DFT results

crystal & case & functional & remark & result \\
\hline
ferroelectric orthorhombic hafnium oxide & Hf-site Mg, spin state with total moment 1 μB for defect charge -1 and 0 μB for defect charge -2 & DFT (r2SCAN) & one charge is never the lowest (negative U); such values missed their lab check & effective vibrational quantum ħΩ at charge -1 along the generalized coordinate Q between charge states -1 and -2 27 meV; E(q = -2, R_eq of q = -1) − E(q = -2, R_eq of q = -2) 1.18 eV; Huang–Rhys factor for lattice relaxation after the charge-state change -1 → -2, evaluated in charge state -2 30; effective vibrational quantum ħΩ at charge -2 along the generalized coordinate Q between charge states -1 and -2 34 meV; luminescence band width at 0 K for capture of an electron by the defect with charge -1 0.55 eV \\
beta-silicon carbide & Si-site Ga, spin state with total moment 1 μB for defect charge 0 and 0 μB for defect charge -1 & HISS & such values missed their lab check & effective vibrational quantum ħΩ at charge 0 along the generalized coordinate Q between charge states 0 and -1 42 meV; E(q = -1, R_eq of q = 0) − E(q = -1, R_eq of q = -1) 0.56 eV; Huang–Rhys factor for lattice relaxation after the charge-state change 0 → -1, evaluated in charge state -1 9.4; effective vibrational quantum ħΩ at charge -1 along the generalized coordinate Q between charge states 0 and -1 55 meV; luminescence band width at 0 K for capture of an electron by the defect with charge 0 0.46 eV \\